At the r²SCAN level, NiV3B5 (space group Cmcm, orthorhombic) shows a volume of 8.3 Å³ per atom.
According to r2SCAN+rVV10, the (100) surface of ordered Cs2CdGe0.5Si0.5Te4 (space group Pca2_1, orthorhombic) (remark: perhaps lowered by a distortion) has a surface energy of 0.35 J/m².
According to HSE, Ag2ZnSiTe4 (space group I-4) has a calculated least direct gap of 1.52 eV.
At the G₀W₀@r2SCAN, with spin-orbit coupling where it matters, at 300 K level, HfO2 (space group Pbcn) (start: r²SCAN, carriers: holes) shows a density-of-states mass of the holes by G0W0 of 8.25 mₑ.
According to strained cells' levels (r2SCAN, without spin-orbit coupling), PbIn3Ni4TiZr3Li3 (space group Cm, monoclinic) (temperature: 300, bands: hse06, carriers: electrons, doping: 19) has an electrons' deformation potential of 0.2 eV.
At the r²SCAN level, Sc2SiBSe (space group P-6m2, hexagonal) shows an energy of formation of -1.17 eV per atom.
According to Boltzmann equation in PET-MAD, on a structure that the potential relaxed and DFT didn't, CsBa3VAs4 (space group P-43n) (temperature: 300) has a share of the lattice thermal conductivity that is tunnelling between modes at 300 K by the Boltzmann equation in a learned potential of 31.36 %, a share of the heat-carrying phonons' scattering that is by four-phonon collisions at 300 K by the Boltzmann equation in a learned potential of 7.4 %, a free path beyond which half of the heat is carried at 300 K by the Boltzmann equation in a learned potential of 38.9 nm, a lattice thermal conductivity along a at 300 K by the Boltzmann equation in a learned potential of 0.67 W/(m K), a lattice thermal conductivity along b at 300 K by the Boltzmann equation in a learned potential of 0.67 W/(m K) and a lattice thermal conductivity along c at 300 K by the Boltzmann equation in a learned potential of 0.67 W/(m K).
According to HSEsol, Mg2TaN3 (space group C2/c) has a net moment of 0.00 μB per atom.
According to r²SCAN, the (100) surface of downeyite (selenium(IV) oxide) has a surface energy of 0.30 J/m².
According to derived from displacements and Berry phases for the dielectric response (r2SCAN+U), Ti2MnCu2O8 (space group C2/m, monoclinic) has a lowest polar vibration of 153 cm⁻¹.
According to r²SCAN, Ru4Ba3O12 (space group Im-3m, cubic) has a largest atomic moment of 1.16 μB, a magnetisation of 0.00 T, a size of the spin polarisation at Fermi level of 0.00 % and a lead of parallel spins over the best other order of -13 meV per magnetic atom.
According to isotropic Eliashberg theory in PBEsol, ScV2MoC3H (space group R3m, rhombohedral) has a superconducting temperature by isotropic Eliashberg theory of 10.4 K.
According to r²SCAN, Th4Al5ZnLa3CaSi6O10 (space group R3m, rhombohedral) has a net moment of 0.00 μB per atom.
At the HSE level, Pt4ZnS5 (space group I-4m2, tetragonal) shows a calculated least direct gap of 2.05 eV.
At the r²SCAN level, the (130) surface of Sc3P2S (space group Immm, orthorhombic) shows a work function of 3.40 eV.
According to HSE, silicon carbide (space group Pnnm, orthorhombic) has a calculated band gap of 3.23 eV. As measured, SiC (6H) has a band gap of 3.0 eV (indirect, approximate).
At the G0W0 with spin-orbit coupling level, Cd2SbI (space group I-42d, tetragonal) shows a calculated band gap of 1.39 eV.
At the r2SCAN+U level, Ag2BiNi2V2O12As (space group C2/c, monoclinic) shows a bulk modulus of 101 GPa.
At the r2SCAN+rVV10 level, tetragonal thallium indium diselenide (temperature: 300) shows a lattice thermal conductivity in its best direction at 300 K by the Boltzmann equation in r2SCAN of 1.49 W/(m K), a mean lattice thermal conductivity with one isotope of each element at 300 K by the Boltzmann equation in r2SCAN of 0.76 W/(m K), a share of the heat-carrying phonons' scattering that is by four-phonon collisions at 300 K by the Boltzmann equation in r2SCAN of 32.0 %, a free path beyond which half of the heat is carried at 300 K by the Boltzmann equation in r2SCAN of 4.0 nm, a lattice thermal conductivity along a at 300 K by the Boltzmann equation in r2SCAN of 0.39 W/(m K) and a lattice thermal conductivity along b at 300 K by the Boltzmann equation in r2SCAN of 0.39 W/(m K).
At the r²SCAN level, Lu6C2O2N (space group C2/m, monoclinic) shows a net moment of 0.00 μB per atom.
According to r2SCAN+U, CuWO4 (space group P21/c) has an energy of formation of -1.67 eV per atom. As measured, CuWO4 (P-1) has a formation enthalpy of -1105 kJ/mol (298 K).
According to r²SCAN, TaO5As (space group Cc, monoclinic) has an electronic permittivity of 3.85, a lowest optical vibration at Γ of 62 cm⁻¹, a highest vibration at Γ, with the longitudinal shift of 1023 cm⁻¹ and a mean frequency of the polar vibrations of 90 cm⁻¹.
At the r²SCAN level, AlReSi (space group Fdd2, orthorhombic) shows a density of 9.95 g/cm³, an energy above competing phases of 91 meV/atom and a cohesive energy of 5.70 eV/atom.
At the G0W0 with spin-orbit coupling level, WV2Bi2Cs2O12 (space group C2/c, monoclinic) shows a calculated band gap of 4.79 eV.
According to r2SCAN+U with independent particles and r2SCAN+U's gap, where absorption reaches 1 per μm, iron(II) molybdate (space group P-1, triclinic) (gap: own, wavelength: 633, thickness: 200) (remark: by direct transitions alone, 0.12 eV above the indirect gap) has a photon energy at which absorption reaches 1 per μm of 1.40 eV.
According to r²SCAN, Ni3MgO7 (space group R-3c, rhombohedral) has a net moment of 0.00 μB per atom.
At the r2SCAN with spin-orbit coupling level, GaInPtCa2As3 (space group P3m1, trigonal) shows a mean spin splitting at the Fermi level in r2SCAN of 21 meV.
According to r²SCAN, Os3Re (space group P6_3/mmc, hexagonal) has a density of 22.21 g/cm³, an energy above competing phases of -26 meV/atom, a cohesive energy of 7.97 eV/atom and a states at Fermi level of 0.54 per eV per atom.
According to r²SCAN, the (101) surface of V2ReH (space group I-4m2) has a surface energy of 3.00 J/m².
According to r2SCAN+rVV10, NbSI2 (space group P1, triclinic) has an energy of formation of -0.72 eV per atom.
At the GGA-PBEsol level, TaHfSi2AsSe (space group P4mm, tetragonal) shows a net moment of 0.00 μB per atom.
At the HSE level, kyanite (Al2SiO5) shows a calculated least direct gap of 7.83 eV and a density of 3.67 g/cm³. When Al2SiO5 (P-1) is measured, the band gap is 9.4 eV (kyanite, 300 K, normal-incidence specular reflectance) and the density is 3.61 g/cm³ (kyanite).